Simulation summary

Ag2TeSeS (Cm) was studied in r2SCAN, where its formation energy equals -0.03 eV/atom.
AuCu3Al2 (I41/amd) was studied in PET-OMat-S (machine-learned potential), where its formation energy equals -0.24 eV/atom.
Within PBEsol+D3(BJ), MgCd2STeSe (C2/c) (remark: doubtful: it includes the strain energy of another functional's geometry) is found to have a formation energy of -0.64 eV/atom.
Within PET-OMat-S (machine-learned potential), TaWB (P4/mbm) is found to have a formation energy of -0.45 eV/atom.
LaPtGe2 (Cmcm) was studied in PBEsol, where its formation energy equals -0.98 eV/atom.
Within r2SCAN, Y2ScCu3 (P4/mmm) is found to have a formation energy of -0.25 eV/atom.
TiPdNiSn (F-43m) was studied in HSE06 (remark: doubtful: it includes the strain energy of another functional's geometry), where its formation energy equals -0.60 eV/atom.
Au4Ag7Sb (C2/m) was studied in r2SCAN, where its formation energy equals -0.03 eV/atom.
Within BEEF-vdW, Ru2NiGeSi2 (P4/mmm) (remark: doubtful: it includes the strain energy of another functional's geometry) is found to have a formation energy of -0.36 eV/atom.
Within HSE06, Ba2PoMnO6 (Fm-3m) (remark: not the ground state; doubtful: it includes the strain energy of another functional's geometry) is found to have a formation energy of -1.99 eV/atom.
Ti2HfCN2 (P-3m1) was studied in r2SCAN, where its formation energy equals -1.64 eV/atom.
rhodium monoarsenide (RhAs) (Pnma) was studied in LDA (remark: doubtful: it includes the strain energy of another functional's geometry), where its formation energy equals -0.50 eV/atom.
Within r2SCAN, BaAgVTe3 (P21/m) is found to have a formation energy of -0.93 eV/atom.
Ba2SrIn3Sn3H3 (R3) was studied in r2SCAN, where its formation energy equals -0.56 eV/atom.
Within r2SCAN-L, Ta2WMo6 (C2/m) (remark: doubtful: it includes the strain energy of another functional's geometry) is found to have a formation energy of -0.09 eV/atom.
Within LDA, BaAuZnIn (R3m) (remark: doubtful: it includes the strain energy of another functional's geometry) is found to have a formation energy of -0.39 eV/atom.